Formula & Space group & Case & Theory & Remark & Total magnetization of the cell [μB] & Maximum local spin moment [μB] \\
\hline
AgBC4N4 & P-43m & W substituting for Ag, 1 in 4 & DFT-PBEsol & - & 1 & 0.156 \\
Na2NiFeF7 & Imma & neutral Kr interstitial, 44-atom cell & DFT-PBEsol & not the ground state & 28 & 3.977 \\
monoclinic NaLa$_2$TlTe$_4$ & P2/m & substitutional cobalt impurity at the thallium site, 1/4 substitution & DFT-PBEsol & - & 2 & 1.643 \\
orthorhombic NbVO$_5$ & Pnma & substitutional manganese impurity at the vanadium site, 1/4 substitution & DFT (LDA) & - & 2 & 1.348 \\